Computed values

We ran transition-state theory on rev-vdW-DF2//r2SCAN+rVV10 on the reaction Si-H* + HfCl4 → Si-Cl* + HfHCl3 (ligand's swap with surface hydrogen) on dimerized Si(100)-(2×1), θ(H) = 1 ML, one H on every dimer atom (periodic surface cell, 1.18 nm²) (remark: not checked against measurements; the products lie above the transition state) and found that its log10 of the reaction rate per free site in s⁻¹ from the gas at 1 Torr and 100 °C is -9.4, its log10 of the reaction rate per free site in s⁻¹ from the gas at 1 Torr and 200 °C is -7.3, its log10 of the reaction rate per free site in s⁻¹ from the gas at 1 Torr and 300 °C is -5.9, its log10 of the reaction rate per free site in s⁻¹ from the gas at 1 Torr and 400 °C is -4.9, its log10(k/s⁻¹) from the adsorbed state at 100 °C is -2.5 and its log10(k/s⁻¹) from the adsorbed state at 200 °C is 0.5.